Crystal & Space group & System & Method & Remark & Result \\
\hline
GeAsSe & Pnna & B interstitial defect & HSE & - & nearest-neighbour B–Se distance, charge state +3 2.08 Å; nearest-neighbour B–Ge distance, charge state -1 2.08 Å \\
alpha-germanium selenide & - & B dopant on a Se site & DD-RSH-CAM & this charge state isn't settled & nearest-neighbour B–Se distance, charge state +3 1.98 Å; B dopant offset from the lattice site at q = +3 1.56 Å; nearest-neighbour B–Ge distance, charge state 0 2.12 Å; B dopant offset from the lattice site at q = 0 1.12 Å; nearest-neighbour B–Ge distance, charge state -2 2.10 Å; B dopant offset from the lattice site at q = -2 0.31 Å \\
As2Se3 & C2/m & B on As's site, on the 4i site with 6 Se neighbours at a mean 2.69 Å & r2SCAN+rVV10 & - & nearest-neighbour B–Se distance, charge state 0 2.06 Å; B dopant offset from the lattice site at q = 0 0.79 Å; nearest-neighbour B–Se distance, charge state -2 2.05 Å; B dopant offset from the lattice site at q = -2 0.79 Å \\
wurtzite cadmium selenide & P6$_{3}$mc & B dopant on a Cd site & DD-RSH-CAM & - & nearest-neighbour B–Se distance, charge state +1 2.12 Å; B dopant offset from the lattice site at q = +1 0.01 Å \\
cristobalite-like germanium diselenide & I-42d & B dopant on a Se site & HSE & this charge state isn't settled & nearest-neighbour B–Se distance, charge state -1 1.91 Å; B dopant offset from the lattice site at q = -1 1.31 Å; nearest-neighbour B–Se distance, charge state -3 1.83 Å; B dopant offset from the lattice site at q = -3 0.48 Å \\